crystal, symmetry, theory, net magnetization [μB per atom]
CuBeGaCl6, Cc, DFT-r2SCAN, 0.00
LiSb2AsO8, Cmmm, r2SCAN+rVV10, 0.00
YbZn26OS26, P1, DFT-r2SCAN, 0.00
SrLaNi2N2, Pmn21, DFT-r2SCAN, 0.00
Ca2MgH6, P-3m1, DFT-r2SCAN, 0.00
Rb2LiAsO4, Cmc2_1, DFT-r2SCAN, 0.00
chalcopyrite copper gallium telluride, -, r2SCAN+rVV10, 0.00
YB3O6 (yttrium metaborate), Ibam, DFT-r2SCAN, 0.00